First-principles data

orthorhombic Zr2PtPd (Cmmm)
functional: vdW-DF-cx
remark: doubtful: it includes the strain energy of another functional's geometry
formation energy: -0.8 eV/atom

YScGa (P4/nmm)
functional: DFT-PBEsol
bulk modulus: 66 GPa

rhombohedral AuAlSe2 (R-3m)
functional: DFT-HSE06
lattice constant a: 3.759 Å
lattice constant c: 22.50 Å
density: 6.908 g/cm³
mean distance to the nearest neighbour: 2.449 Å

tetragonal Pb6CdTe7 (I4/mmm)
functional: DFT-PBEsol
volume: 33 Å³/atom

monoclinic ordered Cs0.5K1.5AuAs (Pm)
functional: MACE-MPA-0 (machine-learned potential)
lowest optical phonon at the zone centre (negative if imaginary): 34.40 cm⁻¹

orthorhombic RbCa2Cl5 (Immm), under 4.5 GPa pressure
functional: ωB97X
calculated band gap: 11.4 eV

trigonal Hf2ZrS3Se3 (P3m1), under 0.5 GPa pressure
functional: Hartree-Fock
calculated smallest direct gap: 7.832 eV

monoclinic Li2Ba2ZrS5 (C2/m)
functional: DFT (LDA)
remark: doubtful: it includes the strain energy of another functional's geometry
formation energy: -1.9 eV/atom